Computed values

compound & system & theory & remark & harmonic wavenumber [cm-1] \\
\hline
α-cristobalite SiO2(101) with 4.9 single silanols per nm² & band of the O-H stretch of weakly hydrogen-bonded OH bonded to Si (the lower in wavenumber of 2 such; one mode per cell) at the reacting site before the step O-HfI3* + NH3 → O-HfI2(NH2)* + HI (earlier: HfI4 binds at O-H and loses I as HI), 1.6 nm² cell & PBEsol & such values missed their lab check in r2SCAN+rVV10 & 3420 \\
β-Si3N4(10-10) with 4.5 NH2 and 4.5 NH per nm² & band of the symmetric N-H stretch of weakly hydrogen-bonded NH2 bonded to Si (one mode per cell) at the reacting site after the step N-H* + Hf(NMe2)4 → N-Hf(NMe2)3* + HNMe2, 1.3 nm² cell & PBEsol & such values missed their lab check in r2SCAN+rVV10; the product may have lower forms & 3302 \\